Calculated properties

crystal; case; method; remark; initial-state adsorption energy E_ad (negative for binding) [eV]; E_rxn (product minus isolated reactants) [eV]
Si(100)-(2×1):F with one F per dimer atom; "etch step (*Si)2(*SiF)SiF + HF(g) → (*Si)(*SiF)SiF2 + *SiH (HF breaking the Si-Si back bond; biaxially strained by -2%), in-plane cell area of 1.14 nm²"; RPBE//r2SCAN+rVV10; not checked against measurements; 0.04; -0.19